Simulation summary

the gas-phase reaction ZrCl3(NHMe) → ZrHCl3 + HN=CH2 by PBE0-D3(BJ) → absolute value of the TS imaginary frequency 215 cm^-1, d(C-H) of the breaking bond in the transition state 2.169 Å, d(Zr-N) of the breaking bond in the transition state 2.340 Å, r‡(Zr···H), forming 1.868 Å
the gas-phase reaction AlHMe2 → AlMe + CH4 by PBE0-D3(BJ) → absolute value of the TS imaginary frequency 1319 cm^-1, d(Al-H) of the breaking bond in the transition state 1.582 Å, d(Al-C) of the breaking bond in the transition state 2.235 Å, r‡(C···H), forming 1.707 Å
gas-phase reaction Rh(acac)(cod) → Rh(CH3)(cod) + CH3C(O)CHCO, acac: acetylacetonate, cod: 1,5-cyclooctadiene by PBE0-D3(BJ) (remark: a bond opens before this saddle, over an unknown barrier) → transition-state imaginary frequency, given as a positive number 392 cm^-1, C–C separation in the transition state of the bond undergoing scission 1.942 Å, Rh–O distance in the transition state, breaking bond 3.055 Å, d(Rh–C) at the transition state for the incipient bond 2.153 Å
gas-phase reaction Zr(NHiPr)(NMe2)3 → ZrH(NMe2)3 + HN=CMe2 by PBE0-D3(BJ) → absolute value of the TS imaginary frequency 132 cm^-1, d(C-H) of the breaking bond in the transition state 2.154 Å, d(Zr-N) of the breaking bond in the transition state 2.352 Å, r‡(Zr···H), forming 1.946 Å
gas-phase reaction S(OEt)2 → SH(OEt) + MeCHO by PBE0-D3(BJ) → absolute value of the TS imaginary frequency 540 cm^-1, d(C-H) of the breaking bond in the transition state 1.300 Å, d(S-O) of the breaking bond in the transition state 2.091 Å, r‡(S···H), forming 1.675 Å
gas-phase reaction Si(CH3)3(OC(CH3)(CHC(CH3)(O))) → Hacac + Si(CH2)(CH3)2, Hacac: acetylacetone (enol) by PBE0-D3(BJ) → transition-state imaginary frequency, given as a positive number 689 cm^-1, C–H distance in the transition state, breaking bond 1.658 Å, Si–O distance in the transition state, breaking bond 2.302 Å, d(O–H) at the transition state for the incipient bond 1.102 Å
gas-phase reaction Ir(acac)3 + HF → IrF(acac)2 + Hacac, acac: acetylacetonato by PBE0-D3(BJ) → absolute value of the TS imaginary frequency 183 cm^-1, d(F-H) of the breaking bond in the transition state 0.988 Å, d(Ir-O) of the breaking bond in the transition state 2.753 Å, r‡(O···H), forming 1.385 Å, r‡(Ir···F), forming 2.540 Å
gas-phase reaction Ge(NEt2)4 + NH3 → Ge(NH2)(NEt2)3 + HNEt2 by PBE0-D3(BJ) → absolute value of the TS imaginary frequency 1148 cm^-1, d(N-H) of the breaking bond in the transition state 1.349 Å, d(Ge-N) of the breaking bond in the transition state 2.031 Å, r‡(N···H), forming 1.216 Å, r‡(Ge···N), forming 2.209 Å